Simulation summary

| Crystal | Space group | Case | Theory | Remark | γ_surf [J m-2] |
|---|---|---|---|---|---|
| AcZn2VN4 | I-42m | (100) surface, 8.0 Å film | PBEsol | - | 1.41 |
| InSe₂Y | R3m | (112̄0) surface plane, 8.1 Å thin film | HISS | doubtful: it includes the strain energy of another functional's geometry | 0.53 |
| BaGa₂MgZn | I4̄m2 | (100) surface plane, 9.1 Å thin film | PBEsol | - | 0.86 |
| Ga₂HgSe₂ | C2/m | (010) surface plane, 7.5 Å thin film | HSE06 | doubtful: it includes the strain energy of another functional's geometry | 0.47 |